CaEu3Nb2O9 (space group P-3m1) / DFT-HSE06 / computed band gap: 1.7 eV
Cs₃Tl₂InCl₆ (space group C2/m) / r2SCAN+rVV10 / mean Bader basin volume (Cs): 38.9 Å³ / mean Bader basin volume (Tl): 33.5 Å³ / mean Bader basin volume (In): 32.7 Å³ / mean Bader basin volume (Cl): 36.0 Å³
MnPd₆Ga₃ (space group P2₁/m) / DFT-r2SCAN / electrons per atom (filled shells, Ga 4p): 2.1 / band centre from the Fermi level (filled shells, Ga 4p): -4.23 eV
Rh₃Zn₂Si₂ (space group R-3m) / DFT-r2SCAN / mean Bader charge (Rh): -0.86 e / mean Bader charge (Zn): 0.43 e / mean Bader charge (Si): 0.87 e
BaZn₄ (space group I4/mmm) / DFT-r2SCAN / mean Bader charge (Ba): 1.23 e / mean Bader charge (Zn): -0.31 e
RhPdCuGe (space group F-43m) / DFT-r2SCAN / states at the Fermi level per eV per atom of its element (Rh 4d): 0.99 / states at the Fermi level per eV per atom of its element (Pd 4d): 0.43 / states at the Fermi level per eV per atom of its element (Cu 3d): 0.11 / states at the Fermi level per eV per atom of its element (Ge 4s): 0.045 / states at the Fermi level per eV per atom of its element (Ge 4p): 0.52
La₂YTe₄ (space group Imma) / r2SCAN+rVV10 / interband ε2 (3 eV): 5.3 / interband ε2 (5 eV): 8.9
Na₂BeSi₂O₆ (space group Fdd2) / DFT-r2SCAN / formation energy: -2.8 eV per atom
HfVAs (space group Pnma) / DFT-r2SCAN / nearest neighbours (V–As): 2.51 Å / nearest neighbours (Hf–As): 2.71 Å
C₁₂H₂₈Br₁₂Cu₆N₄Pb (space group R-3) / DFT-HSE06 / computed band gap: 3.7 eV
BaGa12Ge4 (space group Im-3) / DFT-r2SCAN / mean Bader basin volume (Ba): 26.2 Å³ / mean Bader basin volume (Ga): 20.0 Å³ / mean Bader basin volume (Ge): 23.0 Å³
Cr₃(P₂O₇)₂ (space group P-1) / DFT-HSE06 / computed band gap: 2.6 eV
HfS2 (space group P21/m) / DFT-r2SCAN / field gradient Vzz (Hf): -11.0 ×10²¹ V/m² / field gradient's asymmetry (Hf): 0.51 / quadrupole coupling size (Hf): 896 MHz / highest NQR line (Hf): 187 MHz
Rb₂LaNpSe₄ (space group P2/m) / r2SCAN+rVV10 / volume: 33 Å³ per atom
LaRhGeN (space group P4/nmm) / DFT-r2SCAN / reflectance (450 nm): 36 % / reflectance (550 nm): 31 % / reflectance (633 nm): 28 % / reflectance (650 nm): 28 %
C₁₀H₁₇N₃O₅S (space group P2₁) / r2SCAN+rVV10 / electron density of states mass: 5.9 m_e / effective density of conduction states at 300 K: 3.6e+20 per cm³ / distance to the next conduction band: 0.00 eV / hole mass: 5.9 m_e / hole density of states mass: 9.9 m_e / effective density of valence states at 300 K: 7.8e+20 per cm³